First-principles data

GaY5N6 (space group P2/m)
functional: PBEsol
B0: 167 GPa

ordered NbW0.5Mo0.5 (space group Fm-3m)
functional: HSE06
mean atomic volume: 16.5 Å³ per atom

InCu2Sn3 (space group P-6m2)
functional: LDA
formation enthalpy: 0.14 eV per atom

AlZnMg (space group P-62m)
functional: r2SCAN-L
mean atomic volume: 17.3 Å³ per atom